{"formula": "orthorhombic RbK2VO4 (111)", "sg": "Pnma", "xc": "r2SCAN", "remark": "perhaps lowered by a distortion", "surface energy γ [J/m^2]": 0.36}
{"formula": "monoclinic (COS)(CO2)7 (103)", "sg": "P21", "xc": "r²SCAN+rVV10", "surface energy γ [J/m^2]": 0.13}
{"formula": "tetragonal CuInSi2P4 (110)", "sg": "I-42m", "xc": "r²SCAN+rVV10", "remark": "may be polar", "surface energy γ [J/m^2]": 1.02}
{"formula": "rhombohedral La2NS (10-17)", "sg": "R-3m", "xc": "r2SCAN", "surface energy γ [J/m^2]": 0.90}
{"formula": "Rh3In5Te2", "sg": "I-43m", "case": "(111) surface", "xc": "PBEsol", "surface energy γ [J/m^2]": 0.72}
{"formula": "Sr4Zr2TiO8Se2", "sg": "Pc", "case": "(010) surface", "xc": "r2SCAN", "surface energy γ [J/m^2]": 0.80}
{"formula": "rhombohedral Sc2TeS (10-14)", "sg": "R-3m", "xc": "r2SCAN", "surface energy γ [J/m^2]": 0.53}
{"formula": "hexagonal ErIr2Al3 (10-11)", "sg": "P6/mmm", "xc": "r2SCAN", "surface energy γ [J/m^2]": 1.72}